tetragonal Ga4MnZnS8 (space group P-4) | HSE06 | calculated least direct gap 3.48 eV | calculated band gap with spin-orbit coupling 3.48 eV
trigonal WSc2Ba3O9 (space group P-3m1) | r²SCANh | calculated least direct gap 3.82 eV | calculated band gap with spin-orbit coupling 3.65 eV | density 6.60 g/cm³ | energy above competing phases -46 meV/atom
monoclinic WMnSr2O6 (space group P2_1/c) | r²SCAN+U | calculated least direct gap 2.27 eV
hexagonal Sr3BO3P (space group P6_3/mmc) | HSE06 | calculated least direct gap 3.16 eV | calculated band gap with spin-orbit coupling 2.91 eV